Computed values

intermediate in the aqueous cleavage of the Si-Cl bond of Si(SiH3)3-Cl (a cluster model of silicon after a halogen's etch) by HF, 3 further explicit waters, etchant at 1 mol/L, associative path; at this point: adduct by ωB97M-V/SMD//B3LYP-D4 -> Si-Cl Wiberg bond order (bond to the leaving group) 0.30, intrinsic atomic orbital charge on the central Si 0.43 e, intrinsic atomic orbital charge on the leaving Cl -0.68 e, Si-F Wiberg bond order (new bond) 0.42
the intermediate in the aqueous cleavage of the Si-Cl bond of Si(OSiH3)(OH)2-Cl (a cluster model of SiO2 with leftover Cl) by HF2⁻, 3 further explicit waters, etchant at 1 mol/L, associative path; at this point: adduct by ωB97M-V/SMD//B3LYP-D4 -> Si-Cl Wiberg bond order (bond to the leaving group) 0.49, intrinsic atomic orbital charge on the central Si 1.82 e, intrinsic atomic orbital charge on the leaving Cl -0.60 e, Si-F Wiberg bond order (new bond) 0.48
intermediate in the aqueous cleavage of the Si-Cl bond of Si(OSiH3)(OH)2-Cl (a cluster model of SiO2 with leftover Cl) by acid hydrolysis with H3O⁺, 3 further explicit waters, etchant at 1 mol/L, associative path; at this point: adduct by ωB97M-V/SMD//B3LYP-D4 -> Si-Cl Wiberg bond order (bond to the leaving group) 0.56, intrinsic atomic orbital charge on the central Si 1.79 e, intrinsic atomic orbital charge on the leaving Cl -0.54 e
third transition state in the aqueous cleavage of the Si-Cl bond of SiCl2(OH)-Cl by water (helped by HF), 3 further explicit waters, etchant at 1 mol/L, associative path; at this point: Si-Cl breaks and H transfer by ωB97M-V/SMD//B3LYP-D4 -> Si-Cl Wiberg bond order (bond to the leaving group) 0.39, intrinsic atomic orbital charge on the central Si 1.51 e, intrinsic atomic orbital charge on the leaving Cl -0.66 e
the second transition state in the aqueous cleavage of the Si-Cl bond of SiH3-Cl by acid hydrolysis with H3O⁺, 3 further explicit waters, etchant at 1 mol/L, associative path; at this point: Si-Cl breaks and H transfer by ωB97M-V/SMD//B3LYP-D4 -> Si-Cl Wiberg bond order (bond to the leaving group) 0.24, intrinsic atomic orbital charge on the central Si 0.94 e, intrinsic atomic orbital charge on the leaving Cl -0.67 e